{"compound": "amorphous Ga2O3", "system": "Ga atom (bonded to 4 O; to 5 O without the defect; 2.30 Å from the defect) at an O vacancy with one H 3.0 Å away (charge -1; as H on metal; the missing O was bonded to 3 Ga; the metals nearest to the vacant site are Ga at 1.5 Å, Ga at 1.8 Å, Ga at 2.3 Å, Ga at 3.2 Å and Ga at 3.5 Å)", "method": "r²SCAN", "remark": "such values missed their lab check; a learned potential made the glass; metals trap two of the electrons", "quadrupole coupling C_Q of ⁷¹Ga [MHz]": 39.6, "field-gradient asymmetry η": 0.31}
{"compound": "amorphous oxide with a metal composition of In:Ga:Zn = 1:2:1", "system": "Ga atom (bonded to 5 O; to 4 O without the defect; 3.11 Å from the defect) at interstitial H (charge -1; as a hydroxyl; nearest metals Ga at 2.3 Å, Ga at 2.3 Å, Zn at 2.8 Å, Zn at 3.0 Å and In at 3.0 Å)", "method": "r²SCAN", "remark": "such values missed their lab check; a learned potential made the glass; metals trap two of the electrons, and in HSE06 such forms are almost never as stable as charge +1; includes a lasting rearrangement of the glass", "quadrupole coupling C_Q of ⁷¹Ga [MHz]": -20.0, "field-gradient asymmetry η": 0.83}
{"compound": "low-density amorphous structure of InGaZnO4 at 5.24 grams per cubic centimetre", "system": "Ga atom (bonded to 4 O; to 5 O without the defect; 2.27 Å from the defect) at an O vacancy with one H 3.1 Å away (charge -1; as H on metal; the missing O was bonded to 1 In, 2 Ga and 1 Zn; the metals nearest to the vacant site are Zn at 1.6 Å, In at 2.0 Å, Ga at 2.3 Å, In at 3.2 Å and Ga at 3.4 Å)", "method": "LAK on r²SCAN geometries", "remark": "such values missed their lab check; a learned potential made the glass; it may ionize in a larger cell; metals trap two of the electrons, and in HSE06 such forms are almost never as stable as charge +1; the sign means little, as η is near 1", "quadrupole coupling C_Q of ⁷¹Ga [MHz]": -11.8}
{"compound": "a-Ga-Zn-O (cation ratio Ga:Zn = 2:1)", "system": "Ga atom (bonded to 4 O; 2.62 Å from the defect) at interstitial H (charge +1; as a hydroxyl; nearest metals Ga at 2.4 Å, Ga at 2.5 Å, Zn at 2.5 Å, Ga at 2.6 Å and Ga at 3.4 Å)", "method": "r²SCAN", "remark": "such values missed their lab check; a learned potential made the glass; includes a lasting rearrangement of the glass", "quadrupole coupling C_Q of ⁷¹Ga [MHz]": -19.4, "field-gradient asymmetry η": 0.89}